Calculated properties

- (101) face of alpha-cristobalite SiO2 carrying 4.9 hydroxyls per square nanometre as single silanols, C atom (in C2H5Zn; bonded to 2 H, C and Zn) of the adsorbed product of the step O-SiMe3* + ZnEt2 → O-ZnEt* + SiMe3Et (earlier: SiMe3(NMe2) binds at O-H and loses NMe2 as HNMe2), coverage 0.61 × 10¹⁴ cm⁻²: r2SCAN ΔSCF on r2SCAN+rVV10 geometries (remark: not checked against measurements; the product may have lower forms) core-level C 1s binding-energy shift (relative to C bonded to 2 H, C and Zn in gaseous ZnEt2) 0.24 eV, initial-state part of the C 1s shift (relative to C bonded to 2 H, C and Zn in gaseous ZnEt2) 0.86 eV, final-state (screening) part of the C 1s shift (relative to C bonded to 2 H, C and Zn in gaseous ZnEt2) -0.62 eV